Q: What does HSE06 give for Fe in an interstitial position in Si (most stable geometry for each charge state)?
A: The relaxation volume in charge state 0 is 1.1 Å³, the dE_f/dε for biaxial strain in the (001) plane, tension positive, q = 0 is -9 meV/% and the formation energy change per unit tensile strain under [110] uniaxial stress, defect charge 0 is -4 meV/%.

Q: What does HSE06 give for a vacancy of O in MgO (Fm-3m) (in its lowest form at each charge) (remark: not checked against measurements)?
A: The relaxation volume (charge state +2, electron reservoir at the VBM) is 6.2 Å³, the relaxation volume for q = +2, EF at the CBM is 26.8 Å³, the dΔE_f/dε for (001) in-plane biaxial strain (positive in tension), q = +2, εF = 0 at the VBM is -87 meV/% and the formation energy strain slope, uniaxial tension ∥ [110], q = +2, EF − E_VBM = 0 is -42 meV/%.

Task: estimate the GGA-PBEsol result for interstitial Ti in monoclinic ZrO2 (P21/c) (in the lowest form on its migration path) (remark: a rival form or path lies close; not checked against measurements).
Answer: relaxation volume (charge state +4, electron reservoir at the VBM) 9.8 Å³ and relaxation volume for q = +4, EF at the CBM 13.6 Å³

Q: What does HSE06 give for C in an interstitial position in zircon-type ZrSiO₄ (minimum-energy geometry along the jump path) (remark: a rival form or path lies close; not checked against measurements)?
A: The relaxation volume (charge state +4, electron reservoir at the VBM) is 10.3 Å³ and the relaxation volume for q = +4, EF at the CBM is 28.0 Å³.

Q: What does r2SCAN (VASP) give for Ru-site Sn at the (111) ISF in Ru (Fm3̄m, No. 225)?
A: The ΔV_rel at a site remote from the fault plane is 6.8 Å³.

Q: What does r²SCAN give for N in an interstitial position in beta-Ga₂O₃ (C2/m, No. 12) (most stable geometry for each charge state) (remark: not checked against measurements)?
A: The relaxation volume in charge state 0 is 10.6 Å³.

Q: What does GGA-PBEsol give for Zn on a lattice site in Pt (remark: this method missed its lab check)?
A: The defect relaxation volume is -1.8 Å³, the formation energy sensitivity to equibiaxial tensile strain in the (111) plane, ∂E_form/∂ε is 25 meV/% and the ∂E_form/∂ε for [100] uniaxial loading with free lateral relaxation, tensile strain positive is 6 meV/%.

Task: estimate the r²SCAN result for substitutional O (O_Si) in the off-centre configuration in Pd1 Si1 (Pnma, No. 62).
Answer: defect relaxation volume (192-site supercell) 0.5 Å³, shortest defect–Si distance 1.72 Å, distance of the O defect atom from the centre of its site 1.00 Å and Bader charge of the O defect atom -1.62 e

Q: What does r²SCAN give for a complex of an O-on-N antisite and a vacancy on the N sublattice in sinoite (Si₂N₂O) (most stable geometry for each charge state) (remark: not checked against measurements)?
A: The relaxation volume in charge state 0 is -2.2 Å³, the dE_f/dε for biaxial strain in the (001) plane, tension positive, q = 0 is -116 meV/% and the formation energy change per unit tensile strain under [100] uniaxial stress, defect charge 0 is -17 meV/%.

Task: estimate the GGA-PBEsol result for Si in an interstitial position in bixbyite In₂O₃ (Ia3̄, No. 206) (minimum-energy geometry along the jump path) (remark: not checked against measurements).
Answer: relaxation volume (charge state +4, electron reservoir at the VBM) 27.4 Å³ and relaxation volume for q = +4, EF at the CBM 48.6 Å³

Task: estimate the r²SCAN result for a complex of H in an interstitial position and H in an interstitial position in alpha-Al₂O₃ (most stable geometry for each charge state) (remark: not checked against measurements).
Answer: relaxation volume in charge state 0 4.8 Å³, dE_f/dε for biaxial strain in the (001) plane, tension positive, q = 0 -149 meV/%, dE_f/dε for uniaxial stress ∥ [100] (ε > 0 in tension, q = 0, min. over orientations) -57 meV/% and strain derivative of the defect formation energy for uniaxial stress along [100] (tensile strain positive), charge state 0, maximum over defect orientations -48 meV/%

Q: What does GGA-PBEsol give for Co in an interstitial position in m-HfO₂ (minimum-energy geometry along the jump path) (remark: a rival form or path lies close; not checked against measurements)?
A: The relaxation volume in charge state 0 is 5.5 Å³.

Task: estimate the r²SCAN result for P in an interstitial position in Rh (Fm3̄m, No. 225) (ground-state configuration, P adjacent to 6 Rh) (remark: rough, from a coarse k-mesh).
Answer: defect relaxation volume 18.9 Å³

Task: estimate the r²SCAN result for a vacancy of Sc in cubic Sc2O3 (Ia-3) (in its lowest form at each charge) (remark: not checked against measurements).
Answer: relaxation volume in charge state 0 3.5 Å³

Q: What does HSE06 give for a complex of a Ge atom occupying a Ga lattice site and an O atom occupying a N lattice site in Ga1 N1 (most stable geometry for each charge state) (remark: the pair may not be bound; not checked against measurements)?
A: The relaxation volume (charge state +2, electron reservoir at the VBM) is 1.3 Å³, the relaxation volume for q = +2, EF at the CBM is 13.5 Å³, the dΔE_f/dε for (001) in-plane biaxial strain (positive in tension), q = +2, εF = 0 at the VBM is -79 meV/% and the formation energy strain slope, uniaxial tension ∥ [100], q = +2, EF − E_VBM = 0 is -27 meV/%.

Q: What does r²SCAN give for Ar migration by the interstitial mechanism in CuAl2 (I4/mcm) (at the highest saddle for diffusion in three dimensions, Ar next to 4 Al and 2 Cu, host Al displaced off the lattice sites) (remark: rough, from a coarse k-mesh)?
A: The defect relaxation volume is 39.3 Å³.

Q: What does r²SCAN give for a vacancy on the Cu sublattice in Al1 Cu3 (Pmmn, No. 59) (Cu site at Wyckoff position 2b, cell with a < b)?
A: The defect relaxation volume (192-site supercell) is -3.5 Å³ and the d_min(vacancy–Al) is 2.49 Å.

Q: What does r²SCAN give for substitutional Cl (Cl_Y) in the off-centre configuration in Al3 Y1 (P6₃/mmc, No. 194) (remark: another form has nearly the same energy)?
A: The defect relaxation volume (288-site supercell) is 0.8 Å³, the shortest defect–Al distance is 2.46 Å, the distance of the Cl defect atom from the centre of its site is 0.94 Å and the Bader charge of the Cl defect atom is -1.16 e.

Q: What does r²SCAN give for the Al self-interstitial in Al1 Sc1 (Pm3̄m, No. 221) (remark: a host atom left its site as it relaxed; may depend on the cell's size; another form has nearly the same energy)?
A: The defect relaxation volume (216-site supercell) is 35.5 Å³ and the shortest defect–Al distance is 2.29 Å.

Task: estimate the GGA-PBEsol result for Mn on Ti's site in α-Ti (P63/mmc) (remark: this method missed its lab check).
Answer: defect relaxation volume -5.0 Å³, formation energy sensitivity to equibiaxial tensile strain in the (001) plane, ∂E_form/∂ε 40 meV/% and ∂E_form/∂ε for [100] uniaxial loading with free lateral relaxation, tensile strain positive 11 meV/%

Q: What does DD-r2SCAN give for the Si self-interstitial in beta-Si₃N₄ (most stable geometry for each charge state) (remark: not checked against measurements)?
A: The relaxation volume (charge state +2, electron reservoir at the VBM) is 4.4 Å³, the relaxation volume for q = +2, EF at the CBM is 8.9 Å³, the dΔE_f/dε for (001) in-plane biaxial strain (positive in tension), q = +2, εF = 0 at the VBM is -225 meV/%, the strain derivative of the defect formation energy for uniaxial stress along [100] (tensile strain positive), charge state +2, EF at the VBM, minimum over defect orientations is -76 meV/% and the max. dE_f/dε over orientations (uniaxial stress ∥ [100], tensile ε > 0, q = +2, EF = E_VBM) is -50 meV/%.

Task: estimate the DD-r2SCAN result for a complex of a vacancy on the Hf sublattice and H in an interstitial position in Hf1 O4 Zr1 (Pc, No. 7) (ordered alloy, ground-state structure in each charge state) (remark: not checked against measurements).
Answer: relaxation volume (charge state -3, electron reservoir at the VBM) 7.0 Å³, relaxation volume for q = -3, EF at the CBM 0.5 Å³, dΔE_f/dε for (001) in-plane biaxial strain (positive in tension), q = -3, εF = 0 at the VBM -71 meV/% and formation energy strain slope, uniaxial tension ∥ [100], q = -3, EF − E_VBM = 0 26 meV/%

Task: estimate the RPBE result for vanadium (V, which isn't a vacancy) on Co's site in hcp Co (P63/mmc) (remark: this method missed its lab check).
Answer: defect relaxation volume 1.1 Å³, formation energy sensitivity to equibiaxial tensile strain in the (001) plane, ∂E_form/∂ε -29 meV/% and ∂E_form/∂ε for [100] uniaxial loading with free lateral relaxation, tensile strain positive -8 meV/%

Q: What does r²SCAN give for B on Si's site next to a vacancy of O in HfSiO4 (I41/amd) (in its lowest form at each charge) (remark: not checked against measurements)?
A: The relaxation volume in charge state 0 is -5.1 Å³.